Computed values

The arsenic interstitial in 2H-molybdenum disulfide was studied in DD-RSH-CAM, where its closest arsenic–sulfur distance, charge state +3 equals 2.46 Å, its closest arsenic–sulfur distance, charge state +2 equals 2.46 Å, its closest arsenic–sulfur distance, charge state +1 equals 2.47 Å and its closest arsenic–sulfur distance, charge state -1 equals 2.05 Å.